Computed values

According to ωB97M(2)//PBE0-D3(BJ), gaseous RuI (remark: spin-orbit coupling is treated only roughly) has an energy of the broken-symmetry doublet relative to the quartet of 68.3 kJ/mol. At the PBE0-D3(BJ) level, gaseous WOBr shows an energy of the broken-symmetry doublet relative to the quartet of 55.5 kJ/mol. According to PBE0-D3(BJ), gaseous NbCl2 has an energy of the broken-symmetry doublet relative to the quartet of 57.0 kJ/mol. According to ωB97M-V//PBE0-D3(BJ), gaseous TiMe has an energy of the broken-symmetry doublet relative to the quartet of 19.6 kJ/mol. At the ωB97M(2)//PBE0-D3(BJ) level, gaseous CoCl2(PH3) shows an energy of the broken-symmetry doublet relative to the quartet of 18.9 kJ/mol. According to ωB97M(2)//PBE0-D3(BJ), gaseous TaCl2 (remark: a ground state's spin is unsure) has an energy of the broken-symmetry doublet relative to the quartet of 19.0 kJ/mol. At the ωB97M-V//PBE0-D3(BJ) level, gaseous TaI2 (remark: a ground state's spin is unsure) shows an energy of the broken-symmetry doublet relative to the quartet of 7.8 kJ/mol. At the PBE0-D3(BJ) level, gaseous Ti(NMe2) shows an energy of the broken-symmetry doublet relative to the quartet of 36.6 kJ/mol. According to PBE0-D3(BJ), gaseous IrF4 has an energy of the broken-symmetry doublet relative to the quartet of 59.0 kJ/mol. According to r2SCAN-D4//PBE0-D3(BJ), gaseous TaF2 (remark: a ground state's spin is unsure) has an energy of the broken-symmetry doublet relative to the quartet of 12.3 kJ/mol.